transition-state theory on HSE06-D3(BJ)//r²SCAN+rVV10 gives the reaction O-H* + O-Zr(C5H5)(NMe2)2* → (O)2Zr(C5H5)(NMe2)* + HNMe2 (later ligand exchange; following O-H* + ZrCp(NMe2)3 → O-Zr(C5H5)(NMe2)2* + HNMe2; the grafted Zr is bonded to one O of the surface) on amorphous SiO2 with 4.1×10¹⁴ OH/cm² (1.45 nm² surface cell) (remark: r2SCAN+rVV10 missed its lab check on barriers; one patch of a glass that a learned potential made) a log10 of the rate constant of crossing the barrier in s⁻¹ (100 °C) of 8.3, a log10 of the rate constant of crossing the barrier in s⁻¹ (200 °C) of 9.2, a log10 of the rate constant of crossing the barrier in s⁻¹ (300 °C) of 9.9 and a log10 of the rate constant of crossing the barrier in s⁻¹ (400 °C) of 10.3.

PBEsol gives polar orthorhombic (Pca21) HfO2 with Al on 3.12% of the cation sites and F on 1.56% of the anion sites (stress-free, one Hf31AlO63F SQS, monodomain, 1 = long axis, 3 = polarization direction with fluorite as the nonpolar reference) (remark: not checked against measurements) a piezoelectric constant e33 of -1.36 C/m², a piezoelectric constant e31 of -1.80 C/m², a piezoelectric constant e32 of -1.49 C/m², a piezoelectric constant e15 of -0.31 C/m² and a piezoelectric constant e24 of 0.63 C/m².